Simulation summary

DFT-PBEsol run on α-cristobalite SiO2(101) with 4.9 single silanols per nm², band of the bend of OH bonded to Si (mixed with the Si-O stretch of OH bonded to Si; motion of the slab's own bonds; 2 modes per cell) at the reacting site before the step O-H* + Mo(NMe2)4 → O-Mo(NMe2)3* + HNMe2, 1.6 nm² cell (remark: not checked against measurements) finished: out-of-plane IR intensity per cell = 17 km/mol